DFT results

| Crystal | Symmetry | System | Theory | Remark | Result | lab value |
|---|---|---|---|---|---|---|
| La3YSi4 | No. 38 | - | MACE-MPA-0 (machine-learned potential) | - | heat of formation -0.8 eV per atom | - |
| Ti6O | Cmmm | (010) surface, 8.1 Å film | PBEsol+DMFT | - | largest paramagnetic-state d-shell local moment at long times 0.436 μ_B; max. d-shell μ_inst 1.735 μ_B; quasiparticle mass enhancement 1.365 | - |
| HfNi2As2 | No. 164 | (11-20)-oriented surface, 3.9 Å film | DFT-LDA | - | calculated bandgap energy 0.0 eV | - |
| In3PAsSb | No. 115 | neutral In on the As site, 24-atom cell | Hartree-Fock | doubtful | calculated widest band gap in the vicinity of the Fermi level 1.366 eV; calculated energy gap between occupied and unoccupied states 0.000 eV | - |
| V4MoPt5 | No. 123 | (1 0 1)-oriented surface, 10.6 Å film | DFT (PBEsol) | - | N(E) within ~0.2 eV of EF 1.107 states/eV per atom; spin polarization P close to the Fermi level 4.00 %; maximum local spin moment 0.885 μ_B | - |
| Ti2Ag | No. 139 | - | HSEsol | - | N(E) within ~0.4 eV of EF 0.473 states/eV per atom | - |
| rhombohedral BiFeO3 | R3c | - | N12 | - | maximum local spin moment 3.506 μ_B | ordered moment 3.75 μB (R3c, for Fe) |
| FePtCu2 | No. 99 | - | MACE-MPA-0 (machine-learned potential) | without LO-TO splitting | top zone-centre optical mode 228 cm⁻¹ | - |
| TiNb3Mo4 | No. 47 | Ta dopant on a Nb site (site 1 of 2), 1 in 12 | r2SCAN+SOC | - | N(E) within ~0.4 eV of EF 0.939 states/eV per atom | - |
| TiCu3Zn4 | P4/mmm | Pd substituting for Cu (site 3 of 3), 1 in 12 | BEEF-vdW | doubtful: it includes the strain energy of another functional's geometry | energy of substitution -0.6 eV | - |
| PtSi2 | No. 58 | (1 1 0)-oriented surface, 12.3 Å film | r2SCAN+SOC | - | workfunction 4.6 eV | - |
| B8N3P4As | Pmm2 | - | SOGGA | - | calculated widest band gap in the vicinity of the Fermi level 0.376 eV; calculated energy gap between occupied and unoccupied states 0.376 eV | - |
| FeCoNi8 | No. 83 | - | DFT (PBEsol) | - | bulk modulus B0 229 GPa | - |
| cadmium stannate (Cd2SnO4) | No. 55 | Co dopant on a Sn site, 1 in 4 | DFT (PBEsol) | doubtful: two programs disagree under PBEsol | energy of substitution 3.1 eV | - |
| Chevrel-phase Mo3Se4 | - | Ti dopant on a Mo site, 1 in 12 | r2SCAN meta-GGA | - | lattice constant a 9.845 Å; length of lattice vector c 11.22 Å; ⟨dNN⟩ (dopant site, 9-fold coordination) 2.767 Å; per-atom volume change ΔV/V0 -0.216 % | - |
| TaNi5 | No. 65 | Ti dopant on a Ta site, 1 in 6 | DFT (PBEsol) | - | N(E) within ~0.4 eV of EF 0.940 states/eV per atom | - |
| La6Co2Pd | - | (11-20) film, about 14 Å thick ({10-10} on the underlying hexagonal axes) | HSEsol | - | calculated bandgap energy 0.0 eV | - |
| ScPt2Sn | No. 194 | Ga dopant on a Sn site, 1 in 8 | HISS | - | N(E) within ~0.4 eV of EF 0.323 states/eV per atom | - |
| MgPbSn4Se6 | No. 10 | neutral Se vacancy (site 2 of 4), 24-atom cell, from the pure elements | HSE06 hybrid DFT | doubtful: it includes the strain energy of another functional's geometry | defect formation enthalpy ΔHf 2.2 eV | - |
| Ca2Ir2In | - | slab model of the (100) surface, about 10 Å thick (on the ordered crystal's own axes) | HSE06 hybrid DFT | - | N(E) within ~0.2 eV of EF 0.348 states/eV per atom | - |
| dichromium boride (Cr2B) | No. 140 | (1 0 1)-oriented surface, 9.8 Å film | DFT (PBEsol) | - | N(E) within ~0.2 eV of EF 1.006 states/eV per atom | - |
| Ta4Rh | - | (110) film, about 10 Å thick ({310} on the underlying cubic axes), with Ti for the outermost Ta | DFT (PBEsol) | - | mean distance to the closest neighbouring atom 2.666 Å; vertical height h between the lowest and highest atoms 8.518 Å; distance from a substituent to the closest unsubstituted atom of the slab 2.535 Å | - |
| ordered Mg0.75Hg0.25Se | No. 8 | - | PET-OMAD-S (machine-learned potential) | - | average volume per atom 27 A^3/atom | - |
| MgLa2Co2 | Immm | - | HSE06 hybrid DFT | doubtful: it includes the strain energy of another functional's geometry | heat of formation 0.2 eV per atom | - |